| Formula | Space group | Functional | Result |
|---|---|---|---|
| TaNbO5 | Pm | DFT-PBE | formation enthalpy -2.8 eV atom⁻¹ |
| GeSn6C | Pm | DFT (LDA) | volume 26 Å³/atom |